Task: estimate the SCAN+rVV10 result for a neutral Ti-on-Zr antisite in Zr2TiSn2Se10 (C2/m) (30-atom cell, from the pure elements) (remark: doubtful: it includes the strain energy of another functional's geometry).
Answer: E_f 0.8 eV

Q: What does hybrid DFT (HSE06) give for arsenic-site tin (Sn_As) (9-fold site) in Rh6CaAs4 (P-6m2) (1 in 12)?
A: The density of states within about 0.4 eV of the Fermi energy is 0.353 states/eV per atom.

Q: What does DFT (r2SCAN) give for scandium-site hafnium (Hf_Sc) in Rh2Sc3Mg3 (P-62m) (1 in 9)?
A: The substitutional energy is 0.2 eV.

Q: What does r2SCAN+D3(BJ) give for Cu substituting for Hg (site 4 of 4) in Hg4Zn3Te7 (Cm) (1 in 12)?
A: The substitutional energy is 0.2 eV.

Q: What does DFT-PBEsol give for Co10WCr (Cm) (remark: doubtful: it relaxed to a cell whose proportions differ from the given one's by over 8%)?
A: The net magnetization is 0.8 Bohr magnetons per atom.

Task: estimate the hybrid DFT (HSE06) result for a neutral antimony self-interstitial (Sb_i) in TlSbO3 (R-3) (30-atom cell).
Answer: calculated widest DOS gap near the Fermi level E_F 2.170 eV and calculated E_LUMO − E_HOMO 0.000 eV

Task: estimate the DFT (LDA) result for a slab model of the (001) surface of Cu4Au5 (about 7 Å thick, with Zn for the outermost Au).
Answer: workfunction 3.9 eV

Task: estimate the DFT (r2SCAN) result for TiV2Ru (F-43m).
Answer: density of states within about 0.4 eV of the Fermi energy 1.146 states/eV per atom

Q: What does TM give for Pb substituting for Sc in CsScS2 (R-3m) (1 in 7)?
A: The total magnetic moment per cell is 1 μ_B and the maximum spin magnetic moment on a single atom is 0.163 μ_B.

Q: What does HSE06+D3(BJ) give for a 2D sheet of V3Te2 (I4/mmm) (2 layers)?
A: The density of states within about 0.2 eV of the Fermi energy is 0.537 states/eV per atom.

Q: What does MACE-MPA-0 (machine-learned potential) give for a (110) slab of RbSb2 (C2/m) (8.0 Å film)?
A: The E_surf is 0.3 J/m2.

Q: What does DFT-PBEsol give for Sn3Sr2O8 (C2/m)?
A: The minimum optical phonon frequency ω_min at the Γ point (imaginary modes negative) is 109.1 1/cm.

Q: What does DFT (LDA) give for a 2D sheet of ZnLiCl3 (Cmc21) (3 layers)?
A: The m_e* is 0.42 mₑ.

Q: What does hybrid DFT (HSE06) give for zirconium-site molybdenum (Mo_Zr) (14-fold site) in In2Zr4N (I41/amd) (1 in 16)?
A: The density of states within about 0.4 eV of the Fermi energy is 0.435 states/eV per atom.

Q: What does DFT-PBEsol give for AlCuPd2 (Pmmm) (remark: doubtful: it relaxed to a cell whose proportions differ from the given one's by over 8%)?
A: The density of states within about 0.4 eV of the Fermi energy is 0.280 states/eV per atom, the Hill-averaged shear modulus G_H is 52.53 GPa, the Young's modulus E in the Hill approximation is 143.7 GPa, the ν_H is 0.367, the polycrystalline longitudinal sound velocity is 5.167 km/s and the transverse elastic wave velocity in the polycrystal is 2.365 km/s.

Q: What does r2SCAN+rVV10 give for a neutral Se vacancy (site 2 of 4) in Mo3VSe8 (Pmm2) (24-atom cell) (remark: doubtful: the cells may be in different spin or electronic states, so their differences needn't come from the stated change)?
A: The density of states within about 0.4 eV of the Fermi energy is 0.235 states/eV per atom.